DFT results

## Cs2 Ge2 Hg3 S8(1 1 0) surface (space group P$\bar{1}$), t$_{film}$ = 8.0 Å
PET-OMAD-S (machine-learned potential) results
surface energy: 0.21 J/m2